{"formula": "Ba2SrWO6", "sg": "No. 12", "xc": "r2SCAN+D3(BJ)-ATM", "remark": "doubtful: it includes the strain energy of another functional's geometry", "energy of mixing ΔE_mix (reference states: Ba3WO6 and Sr3WO6, both in space group C2/m) [meV atom⁻¹]": -67.66}